ωB97M-V//r2SCAN+rVV10 run on aniline adsorbed on bare wurtzite ZnO(10-10), coverage 0.75 per nm², intact finished: adsorption energy (negative if bound) = -1.92 eV
PBEsol (partly with r2SCAN force constants) + T-matrix and Boltzmann transport run on 3C-SiC, Sc_C defect, charge +1, Sc relaxed off the site, like an interstitial beside a vacancy, no free-carrier scattering (remark: the same calculation in r2SCAN missed its lab check on dopants that give free carriers; the defect's scattering is probably a little low; may not be converged in the phonon mesh; from a small supercell, whose images affect the defect strongly) finished: lattice thermal conductivity at 300 K (1e17 defects/cm³) = 480 W/(m K), lattice thermal conductivity at 300 K (1e18 defects/cm³) = 459 W/(m K), lattice thermal conductivity at 300 K (1e19 defects/cm³) = 348 W/(m K), lattice thermal conductivity at 300 K (1e20 defects/cm³) = 174 W/(m K)
DFT-r2SCAN run on Si, Ni_Si defect, net spin 0 μB at charge 0 and 1 μB at charge -1 (remark: the spin is unsure; such values missed their lab check) finished: emission width at 0 K (electron capture at charge 0) = 0.09 eV
DFT-r2SCAN run on Ni3Al (space group #221), carbon interstitial migration, at the highest saddle for diffusion in three dimensions, C next to 4 Ni and 2 Al (remark: run without spin, though r2SCAN would give the crystal moments; rough, from a coarse k-mesh) finished: relaxation volume = 9.7 Å³